Simulation summary

amorphous In-Ga-O with In:Ga = 1:5, O atom (bonded to 3 Ga; 2.43 Å from the defect) at an O vacancy holding one H (charge -1; as H on metal; the missing O was bonded to 1 In and 2 Ga; nearest metals Ga at 1.7 Å, In at 1.8 Å, Ga at 2.2 Å, Ga at 3.2 Å and Ga at 3.3 Å)
functional: r2SCAN
remark: not checked against measurements; a learned potential made the glass; metals trap two of the electrons, and in HSE06 such forms are almost never as stable as charge +1; without the cell's charged background, about 0.2 eV higher per unit of positive charge; with the core hole its sign may differ
initial-state oxygen 1s core-electron binding energy minus its mean value in the film without defects: -0.01 eV
change in the atom's initial-state O 1s binding energy on introducing the defect: -0.17 eV

RuCp2 adsorbed on α-cristobalite SiO2(101) with 4.9 Si-H per nm², coverage 0.61 per nm², intact
functional: RPBE-D3//r²SCAN+rVV10
remark: not checked against measurements
ΔE_ads (negative means binding): -0.45 eV

β-Ga2O3 (C2/m), C on O's site next to Ge on Ga's site, charge 0, spin 1/2, on the Ga site with 4 O at a mean 1.84 Å and the O site with 3 Ga at a mean 1.87 Å, about C1 symmetry, nucleus: Ga with 3 O at 1.85 to 1.90 Å and 1 C at 1.89 Å, 1.89 Å from the atom with the most spin
functional: HSE06
remark: the isotropic part lacks core polarization
principal value of A(⁶⁹Ga) closest to zero: -159 MHz
intermediate-magnitude principal value of the ⁶⁹Ga hyperfine tensor: -173 MHz
⁶⁹Ga principal hyperfine coupling constant (largest in magnitude): -177 MHz

Al(C2H5)3(ads) → Al(C2H5)2(ads) + C2H5(ads) on Al3Ta(110) (Al termination, Ta precoverage 17.9 nm⁻²), 1.4 nm² cell
functional: r²SCAN+rVV10//rev-vdW-DF2
remark: the same calculation in rev-vdW-DF2 missed its lab check on clean surfaces' barriers; an adsorbed state may be short-lived; it may split as it lands; no saddle, as the path falls straight to the products
Ea along the proposed path (from the adsorbed reactant): 0.06 eV

AlN (aluminum nitride), point defect Hf_Al, charge -1, spin 1, about Cs symmetry, nucleus: Al with 4 N at 1.87 to 1.90 Å, 3.07 Å from the atom with the most spin
functional: DD-PBE0 on HSE06 geometries
remark: the ground state is unsure; the isotropic part lacks core polarization
isotropic ²⁷Al HFCC: 15.4 MHz
²⁷Al anisotropic hyperfine constant b (A∥ = a + 2b): -0.24 MHz

gas-phase dissociative electron attachment e⁻ + IrCp(vtms)(CO) → IrCp(vtms)⁻ (rearranged) + CO, vtms: vinyltrimethylsilane
functional: ωB97M-V//ωB97X-D3(BJ)
remark: not checked against measurements; far from the other functionals
0 K thermochemical limit for the reaction: 1.18 eV

diamond (carbon), nearest-neighbor v_C–Al_C pair, charge 0, spin 1/2, about Cs symmetry, nucleus: C with 3 C at 1.51 to 1.52 Å and 1 Al at 2.06 Å, with the most spin
functional: DD-PBE0 on HSE06 geometries
¹³C isotropic hyperfine parameter a_iso: 100 MHz
b(¹³C) (where A∥ = a + 2b): 32.7 MHz
net unpaired spin inside the atomic Voronoi polyhedron: 0.289 electrons

3C-silicon carbide, diffusion of Si-site S via Si vacancies, path: the lowest for long-range travel, charge 0
functional: r2SCAN
remark: not checked against measurements
E_mig: 4.61 eV
activation volume for migration (positive when the barrier increases with pressure): 1.3 Å^3
strain derivative of the migration barrier for biaxial strain in the (001) plane (tensile positive), minimum over orientations: -138 meV/%
strain derivative of the migration barrier for biaxial strain in the (001) plane (tensile positive), maximum over orientations: 203 meV/%
minimum strain derivative of the migration barrier over orientations, uniaxial stress along [110] (tensile strain positive): -86 meV/%
(∂Em/∂ε)_max over orientations, uniaxial stress along [110], tension positive: 163 meV/%